First-principles data

According to DFT (PBEsol), RbNa2TaSe4 (space group I-42m) has an energy of formation of -0.98 eV/atom. At the PET-OMAD-S (machine-learned potential) level, TiMo2S6 (space group Cm, monoclinic) (remark: doubtful: it includes the strain energy of another functional's geometry) shows an energy of formation of -1.04 eV/atom. According to DFT (LDA), Ti2WSi2 (space group P4/mbm, tetragonal) (remark: doubtful: it includes the strain energy of another functional's geometry) has an energy of formation of -0.73 eV/atom. At the DFT (PBEsol) level, MgY2CoC (space group P4/mmm) shows an energy of formation of -0.26 eV/atom. At the r2SCAN+D3(BJ) level, HfTiSSe3 (space group C2/m, monoclinic) shows an energy of formation of -1.48 eV/atom. At the DFT (PBEsol) level, RbCl2F (space group Cm, monoclinic) shows an energy of formation of -1.42 eV/atom. At the PET-OMat-S (machine-learned potential) level, Ga2Al5P5As2 (space group Cm, monoclinic) shows an energy of formation of -0.53 eV/atom. At the hybrid DFT (HSE06) level, Sc6MnBi2 (space group P-62m, hexagonal) shows an energy of formation of -0.29 eV/atom. According to DFT (LDA), Ti7Sn4 (space group R-3m, rhombohedral) (remark: doubtful: it includes the strain energy of another functional's geometry) has an energy of formation of -0.35 eV/atom. According to hybrid DFT (HSE06), Ta2WMo8 (space group C2/m) (remark: doubtful: it includes the strain energy of another functional's geometry) has an energy of formation of -0.09 eV/atom. According to DFT (PBEsol), Zr4NiGa (space group P4/mcc) has an energy of formation of -0.40 eV/atom. According to optB88-vdW, a freestanding sheet of NbSnSe4 (space group C2/m, monoclinic) (1 layer thick) has an energy of formation of -0.42 eV/atom. At the hybrid DFT (HSE06) level, Hg3Zn3Se3STe2 (space group Cm, monoclinic) shows an energy of formation of -0.49 eV/atom. According to DFT (PBEsol), TaTi2O6 (space group P42/mnm, tetragonal) has an energy of formation of -3.02 eV/atom. At the rVV10 level, Mo2NbVSe8 (space group Pmm2, orthorhombic) shows an energy of formation of -0.64 eV/atom. According to PET-OMAD-S+D3(BJ) (machine-learned potential), InAlSe3 (space group R3m) has an energy of formation of -0.59 eV/atom.